First-principles data

formula & symmetry & case & theory & mean electron mass [m_e] \\
\hline
Pb₂GeBr₆ & P3̄1m & atomically thin sheet, 1-layer & LDA & 0.30 \\